DFT results

gamma-TiH in P4₂/mmc, no. 131, +1.2% (001) biaxial strain | MACE-MPA-0 (machine-learned potential) | energy relative to the unstrained cell: 0.846 meV/atom | mean in-plane stress, positive in tension: 1.099 GPa
TaMo in Pm3̄m, no. 221, +0.5% (111) biaxial strain | EAM (force field) | energy relative to the unstrained cell: 0.958 meV/atom | mean in-plane stress, positive in tension: 1.838 GPa
3R-GaSe, +2% (0001) biaxial strain | optB88-vdW | energy relative to the unstrained cell: 6.410 meV/atom | mean in-plane stress, positive in tension: 1.850 GPa
MgZnO₂ in Cm, no. 8, -1.5% (001) biaxial strain | PET-OMAD-S+D3(BJ) (machine-learned potential) | energy relative to the unstrained cell: 2.728 meV/atom | mean in-plane stress, positive in tension: -2.579 GPa
HfTi₃O₈ in C222, no. 21, +1.5% (010) biaxial strain | MACE-MPA-0+D3(BJ) (machine-learned potential) | energy relative to the unstrained cell: 4.625 meV/atom | mean in-plane stress, positive in tension: 4.082 GPa
ZrNCl, freestanding sheet, in-plane strain: +2.4%, biaxial | WC | energy relative to the unstrained cell: 14.51 meV/atom | mean in-plane stress, positive in tension: 3.862 N/m
Zn₂STe in R3m, no. 160, +2.25% uniaxial strain parallel to [0001] | r2SCAN | energy relative to the unstrained cell: 3.500 meV/atom | uniaxial stress, positive in tension: 2.296 GPa
Mg₂HgSeTe₂ in I4̄m2, no. 119, +3.6% equibiaxial strain in (001), other strain components zero | PBEsol | energy relative to the unstrained cell: 21.33 meV/atom | mean in-plane stress, positive in tension: 2.849 GPa